First-principles data

Formula; Symmetry; System; Method; net magnetization [μB/atom]
RuCo2Cu; Cm, monoclinic; (100)-plane biaxial strain: +3%; r²SCAN; 1.2
Mn3PtZn4; Cmmm; spins ferromagnetic; r²SCAN; 1.4
CrNiTe2; P-3m1, trigonal; ε_[11-20] = -1.5%, uniaxial; GGA-PBE; 0.7
Ce2SnS5; Pbam, orthorhombic; (100)-plane biaxial strain: +1%; LDA; 0.2
κ-Fe3AlC; Pm-3m; -; r²SCAN; 1.2
Ca3Ce3Sn2; Pmmm; -; GGA-PBEsol; 0.4
RbFeTe2; C2/c, monoclinic; -; GGA-PBE; 0.0
Cr2Se3; R-3, rhombohedral; -; r²SCAN; 0.0
LiCu2CoF7; C2/c, monoclinic; -; PBE+U; 0.5
Fe2CuNi5; Pmmm, orthorhombic; -; PW91; 1.1
HfTaFe4; P63mc, hexagonal; (0001)-plane biaxial strain: +1.5%; LDA; 0.8
NbCo; Pm-3m, cubic; -; GGA-PBEsol; 0.8